Computed values

crystal; space group; case; method; remark; result
strontium indium aluminum telluride (SrInAlTe4); -; film with its surfaces parallel to the (100) planes, about 12 Å thick (on the ordered crystal's own axes), with Se for the outermost Te; optB88-vdW; -; conduction band minimum below the vacuum level 4.43 eV
calcium diantimonide; Fddd, No. 70; Bi substituting for Sb (Bi_Sb) (next to 4 Ca and 8 Sb), 1 in 16; rev-vdW-DF2; doubtful; mean density of states in a window of roughly ±0.4 eV centred on EF 0.310 states/eV per atom